Simulation summary

bare Co(0001) surface, reaction Hf(NMe2)4 → C8H23HfN4* + H* (by C-H scission; Hf(NMe2)4 = tetrakis(dimethylamido)hafnium) at a full inhibitor layer of 3-hexyne (bound by hexyne → C6H9* + ½ H2; 3.4 per nm²), 1.47 nm² cell | r2SCAN+rVV10 | C–H distance of the forming or breaking bond in the activated complex: 1.81 Å | H–Co distance of the forming or breaking bond in the activated complex: 1.78 Å | C–Co distance of the forming or breaking bond in the activated complex: 3.04 Å
second transition state for Al–Sb bond breaking in AlSb etching by liquid water (cluster model Al(OH)₂(H₂O)-SbH₂), 3 further explicit waters, in pure water, hydrolysis; at this point: H transfer | ωB97M-V/SMD//B3LYP-D4 | intrinsic atomic orbital (IAO) charge on the Al center: 1.58 e | charge of the departing Sb atom in the intrinsic atomic orbital basis: -0.22 e